First-principles data

Pt5CaSb in R-3
functional: r²SCAN
N(E_F) with SOC: 0.70 per eV per atom

AuAgHf in P4/mmm
functional: r²SCAN
N(E_F) with SOC: 0.36 per eV per atom

Sn2Cu4Sc3Si2 in Immm
functional: r²SCAN
N(E_F) with SOC: 0.19 per eV per atom

Hf2NbGa in P4/mmm
functional: r²SCAN
N(E_F) with SOC: 0.92 per eV per atom

Sr2Ir4InSn3 in P-4m2
functional: r²SCAN
N(E_F) with SOC: 0.46 per eV per atom

Pt2BaP2 in P4/nmm
functional: r²SCAN
N(E_F) with SOC: 0.47 per eV per atom

SnAgTi2 in P4/mmm
functional: r²SCAN
N(E_F) with SOC: 0.29 per eV per atom

AgAuF2 in R-3m
functional: r²SCAN
N(E_F) with SOC: 0.17 per eV per atom

Hf3Ni2Rh2As4 in Pm
functional: r²SCAN
N(E_F) with SOC: 0.56 per eV per atom

Sn3Pd2RhY2La in Amm2
functional: r²SCAN
N(E_F) with SOC: 0.42 per eV per atom

Au2ZrTe3 in P21/m
functional: r²SCAN+rVV10
N(E_F) with SOC: 0.12 per eV per atom

Sn3FeSc3 in C2/m
functional: r²SCAN
N(E_F) with SOC: 0.54 per eV per atom